First-principles data

We ran LAK on the (100) surface of MgHg2Te3 (space group Imm2) (9.2 Å film) and found that its calculated smallest direct gap is 1.470 eV.
When orthorhombic scandium indium nitride ScInN2(010) (space group Pmma, No. 51) (8.1 Å thick film) is calculated with r²SCAN, the calculated smallest direct gap is 0.167 eV.
We ran r2SCAN-L on SnH2F2 (space group P21) and found that its calculated smallest direct gap is 4.165 eV.
When monoclinic yttrium indium selenide YInSe3(100) (space group P2_1/m, No. 11) (13.9 Å thick film) is calculated with HSE12, the calculated smallest direct gap is 2.885 eV.
We ran GGA-PBEsol on tetragonal potassium gold iodide K5AuI4(110) (space group I4/mmm, No. 139) (13.9 Å thick film) and found that its calculated smallest direct gap is 3.236 eV.
We ran HSE on a film, in (001) orientation, of rubidium sodium magnesium oxide RbNaMgO2 (thickness: approx. 9 Å, indexing: ordered cell, substitution: Cs for outermost Rb) and found that its calculated smallest direct gap is 2.691 eV.
We ran MS-PBEl on tetragonal francium sodium hydride FrNaH2(100) (space group P4/nmm, No. 129) (9.0 Å thick film) and found that its calculated smallest direct gap is 3.008 eV.
We ran HSE on rhombohedral sodium fluoride NaF3 (space group R-3m, No. 166) and found that its calculated smallest direct gap is 4.481 eV.
We ran HSE12 on monoclinic lead tin selenide Pb4SnSe5(100) (space group C2/m, No. 12) (18.6 Å thick film) and found that its calculated smallest direct gap is 0.887 eV.
When orthorhombic Sr-Sn compound Sr2Sn(001) (space group Pnma, No. 62) (20.0 Å thick film) is calculated with HSEsol, the calculated smallest direct gap is 0.400 eV.
We ran HSE on rhombohedral potassium lithium arsenide KLi2As(11-20) (space group R-3m, No. 166) (11.0 Å thick film) and found that its calculated smallest direct gap is 0.999 eV.
When the (100) surface of BaMgAsF (space group P4/nmm) (10.9 Å film) is calculated with r²SCAN, the calculated smallest direct gap is 1.739 eV.